DFT results

According to MS-B86bl, Cd_Mg in MgTiGa2 (P4/mmm, No. 123) (1 of 8 replaced) has a density of states N(E) averaged over approximately E_F ± 0.4 eV of 0.404 states/eV per atom.